{"compound": "SnGeSi4", "space_group": "I-4m2", "method": "PET-OMat-S (machine-learned potential)", "c44 [GPa]": 56.10, "Poisson's ratio (Hill)": 0.232, "theoretical Vickers hardness (Hv, empirical model) [GPa]": 6.881, "polycrystalline P-wave velocity [km/s]": 6.003, "transverse acoustic velocity vT in polycrystalline form [km/s]": 3.545, "θD from elastic constants [K]": 410.1}
{"compound": "orthorhombic YO2", "space_group": "Amm2", "method": "vdW-DF-cx", "calculated electronic band gap [eV]": 2.47}